Simulation summary

Crystal; Space group; Method; Result
Hf2AuZn6; P-3m1, no. 164; r²SCAN; "number of electrons in occupied 5d states per Hf atom 3.6; EF-referenced center of mass of the occupied Hf 5d partial DOS -1.89 eV; number of electrons in occupied 5d states per Au atom 9.6; EF-referenced center of mass of the occupied Au 5d partial DOS -5.46 eV; number of electrons in occupied 3d states per Zn atom 10; EF-referenced center of mass of the occupied Zn 3d partial DOS -7.61 eV"
Na4AgAuAs2; C2/m, no. 12; r²SCAN; "number of electrons in occupied 4d states per Ag atom 9.8; silver 4d band centre (filled states only, valence band top at zero) -4.44 eV; number of electrons in occupied 5d states per Au atom 9.7; gold 5d band centre (filled states only, valence band top at zero) -4.12 eV; number of electrons in occupied 4s states per As atom 1.8; arsenic 4s band centre (filled states only, valence band top at zero) -10.13 eV"
BaCuVTe3; Cmcm; r2SCAN+rVV10; "number of electrons in occupied 5s states per Te atom 1.8; EF-referenced center of mass of the occupied Te 5s partial DOS -11.12 eV; number of electrons in occupied 5p states per Te atom 4.9; EF-referenced center of mass of the occupied Te 5p partial DOS -2.75 eV"
Pd3PtIn; P-1, no. 2; r²SCAN; "number of electrons in occupied 4d states per Pd atom 9.3; EF-referenced center of mass of the occupied Pd 4d partial DOS -2.58 eV; number of electrons in occupied 5d states per Pt atom 9.1; EF-referenced center of mass of the occupied Pt 5d partial DOS -2.93 eV; number of electrons in occupied 5s states per In atom 1.1; EF-referenced center of mass of the occupied In 5s partial DOS -6.53 eV"
CaSn2P2; R-3m, no. 166; r2SCAN+rVV10; "number of electrons in occupied 5s states per Sn atom 1.6; EF-referenced center of mass of the occupied Sn 5s partial DOS -7.49 eV; number of electrons in occupied 5p states per Sn atom 2.2; number of electrons in occupied 3p states per P atom 4.1; EF-referenced center of mass of the occupied P 3p partial DOS -3.84 eV"
C16H14Br2N2; P21/c; r2SCAN+rVV10; "number of electrons in occupied 2p states per C atom 2.8; carbon 2p band centre (filled states only, valence band top at zero) -4.78 eV; number of electrons in occupied 1s states per H atom 0.7; hydrogen 1s band centre (filled states only, valence band top at zero) -5.53 eV; number of electrons in occupied 2p states per N atom 3.6; nitrogen 2p band centre (filled states only, valence band top at zero) -2.86 eV"
Na2TlCrF8; Cmmm, no. 65; r2SCAN+U; "number of electrons in occupied 2p states per F atom 5.6; fluorine 2p band centre (filled states only, valence band top at zero) -3.57 eV"
C10H5FN2; P-1, no. 2; r2SCAN+rVV10; "number of electrons in occupied 2p states per C atom 2.7; carbon 2p band centre (filled states only, valence band top at zero) -4.90 eV; number of electrons in occupied 1s states per H atom 0.7; hydrogen 1s band centre (filled states only, valence band top at zero) -5.76 eV; number of electrons in occupied 2p states per N atom 3.5; nitrogen 2p band centre (filled states only, valence band top at zero) -3.14 eV"
Mg2Au6Al; P42/mnm, no. 136; r²SCAN; "number of electrons in occupied 5d states per Au atom 9.8; EF-referenced center of mass of the occupied Au 5d partial DOS -5.00 eV; number of electrons in occupied 3p states per Al atom 2.8; EF-referenced center of mass of the occupied Al 3p partial DOS -4.47 eV"
AgOCN; P21/m, no. 11; r2SCAN+rVV10; "number of electrons in occupied 4d states per Ag atom 9.8; silver 4d band centre (filled states only, valence band top at zero) -2.47 eV; number of electrons in occupied 2p states per C atom 1.8; carbon 2p band centre (filled states only, valence band top at zero) -6.00 eV; number of electrons in occupied 2p states per O atom 4.6; oxygen 2p band centre (filled states only, valence band top at zero) -5.25 eV"
La5PTe4; I4/mmm, no. 139; r2SCAN+rVV10; "number of electrons in occupied 5d states per La atom 2.2; number of electrons in occupied 4f states per La atom 0.2; EF-referenced center of mass of the occupied La 4f partial DOS -2.13 eV; number of electrons in occupied 3p states per P atom 3.8; EF-referenced center of mass of the occupied P 3p partial DOS -2.60 eV; number of electrons in occupied 5s states per Te atom 1.6"
GdNi4Si; Cmmm, no. 65; r²SCAN; "number of electrons in occupied 5d states per Gd atom 2.4; EF-referenced center of mass of the occupied Gd 5d partial DOS -2.98 eV; number of electrons in occupied 4f states per Gd atom 7.1; EF-referenced center of mass of the occupied Gd 4f partial DOS -4.72 eV; number of electrons in occupied 3d states per Ni atom 8.9; EF-referenced center of mass of the occupied Ni 3d partial DOS -2.04 eV"
Ba4Al3Ge; Pmm2, no. 25; r²SCAN; "number of electrons in occupied 5p states per Ba atom 6.0; EF-referenced center of mass of the occupied Ba 5p partial DOS -14.13 eV; number of electrons in occupied 3p states per Al atom 2.8; EF-referenced center of mass of the occupied Al 3p partial DOS -1.50 eV; number of electrons in occupied 4s states per Ge atom 1.6; EF-referenced center of mass of the occupied Ge 4s partial DOS -7.89 eV"
La2Au4AlGe3; P-4m2, no. 115; r²SCAN; "number of electrons in occupied 5d states per La atom 2.2; EF-referenced center of mass of the occupied La 5d partial DOS -2.68 eV; number of electrons in occupied 4f states per La atom 0.2; EF-referenced center of mass of the occupied La 4f partial DOS -1.93 eV; number of electrons in occupied 5d states per Au atom 9.5; EF-referenced center of mass of the occupied Au 5d partial DOS -5.45 eV"
PtAg5Zn6; Immm; r²SCAN; "number of electrons in occupied 5d states per Pt atom 9.4; EF-referenced center of mass of the occupied Pt 5d partial DOS -3.47 eV; number of electrons in occupied 4d states per Ag atom 9.9; EF-referenced center of mass of the occupied Ag 4d partial DOS -5.39 eV; number of electrons in occupied 3d states per Zn atom 10; EF-referenced center of mass of the occupied Zn 3d partial DOS -7.77 eV"
NaYbAsS4; Ama2; r²SCAN; "number of electrons in occupied 3p states per S atom 4.6; sulfur 3p band centre (filled states only, valence band top at zero) -3.86 eV"
Y3Pd2Ge4; C2/m; r²SCAN; "number of electrons in occupied 4p states per Ge atom 3.0; EF-referenced center of mass of the occupied Ge 4p partial DOS -2.92 eV"
Ge7F16; Cc; r2SCAN+rVV10; "number of electrons in occupied 4s states per Ge atom 1.5; germanium 4s band centre (filled states only, valence band top at zero) -3.80 eV; number of electrons in occupied 4p states per Ge atom 0.9; germanium 4p band centre (filled states only, valence band top at zero) -3.68 eV; number of electrons in occupied 2p states per F atom 5.6; fluorine 2p band centre (filled states only, valence band top at zero) -3.85 eV"
K5BaNbAs4; Cc; r2SCAN+rVV10; "number of electrons in occupied 3p states per K atom 6.0; potassium 3p band centre (filled states only, valence band top at zero) -14.37 eV; number of electrons in occupied 5p states per Ba atom 6.0; barium 5p band centre (filled states only, valence band top at zero) -13.16 eV; number of electrons in occupied 4d states per Nb atom 4.1; number of electrons in occupied 4s states per As atom 1.7"
K2ZnGeF6; R-3, no. 148; r²SCAN; "number of electrons in occupied 3p states per K atom 6.0; potassium 3p band centre (filled states only, valence band top at zero) -12.63 eV; number of electrons in occupied 3d states per Zn atom 9.9; zinc 3d band centre (filled states only, valence band top at zero) -4.77 eV; number of electrons in occupied 4s states per Ge atom 1.8; germanium 4s band centre (filled states only, valence band top at zero) -4.72 eV"
HfAu6In; C2/m, no. 12; r²SCAN; "number of electrons in occupied 5p states per In atom 2.5; EF-referenced center of mass of the occupied In 5p partial DOS -4.15 eV"
Na3Mn3GeO8; C2/m, no. 12; r2SCAN+U; "number of electrons in occupied 3d states per Mn atom 4.9; manganese 3d band centre (filled states only, valence band top at zero) -3.70 eV; number of electrons in occupied 4s states per Ge atom 0.6; germanium 4s band centre (filled states only, valence band top at zero) -7.88 eV; number of electrons in occupied 4p states per Ge atom 0.9; germanium 4p band centre (filled states only, valence band top at zero) -5.19 eV"
Rh2HfGa; P4/mmm, no. 123; r²SCAN; "number of electrons in occupied 4d states per Rh atom 8.3; EF-referenced center of mass of the occupied Rh 4d partial DOS -3.52 eV; number of electrons in occupied 5d states per Hf atom 2.8; EF-referenced center of mass of the occupied Hf 5d partial DOS -3.99 eV; number of electrons in occupied 4s states per Ga atom 1.1; EF-referenced center of mass of the occupied Ga 4s partial DOS -7.90 eV"
C2H6Te2; C2/c, no. 15; r2SCAN+rVV10; "number of electrons in occupied 2p states per C atom 3.5; carbon 2p band centre (filled states only, valence band top at zero) -5.29 eV; number of electrons in occupied 1s states per H atom 0.6; hydrogen 1s band centre (filled states only, valence band top at zero) -5.74 eV; number of electrons in occupied 5s states per Te atom 1.8; tellurium 5s band centre (filled states only, valence band top at zero) -10.49 eV"